Calculated properties

DFT (PBEsol) gives TiMoRe2 in Fm-3m (wavelength: 633, thickness: 10) a lowest of the three principal plasma energies of 4.22 eV, an intermediate-to-maximum principal plasma frequency ratio of 1, a reflectivity R(λ = 633 nm) of 58 %, a plasmonic quality factor −ε1/ε2 at 633 nm of 0.00, a color coordinate L* of 80 and a colour coordinate a* of 1.

r2SCAN meta-GGA predicts that thallium metaphosphate(101) in P-42_1c has an E_surf of 0.20 J m⁻².

r2SCAN meta-GGA gives the (100) surface of WC in Fm-3m a work function Φ of 4.45 eV. In the lab, WC (P-6m2) shows a work function of 3.7 eV.

r2SCAN meta-GGA gives BeCdSi2P4(102) in I-4 an E_surf of 0.94 J m⁻².

Eliashberg theory (on r2SCAN's linear response, with PBEsol's spin-orbit correction) predicts that HfNbCu in P4/nmm (spin-orbit: if heavy) has a clean-limit coherence length (r2SCAN, with any SOC correction) of 97 nm, a superconducting gap variation across the Fermi surface (r2SCAN, SOC-corrected where applicable) of 62 % and a λ⟨ω²⟩ (r2SCAN, with any SOC correction) of 206 meV².

r2SCANh predicts that KHI2 in R-3m has an electronic dielectric constant of 2.61, a frequency of the lowest-lying optic mode at the zone centre of 40 cm-1 and a maximum phonon frequency ω_max at Γ (with NAC) of 1280 cm-1.

r2SCAN+rVV10 gives NaTlBi2 in P-3m1 a shear elastic modulus of 8 GPa and a Young's modulus of 21 GPa.

r2SCAN+rVV10 gives KAl3SnP4(11-23) in R3m (remark: may be polar) an E_surf of 1.06 J m⁻².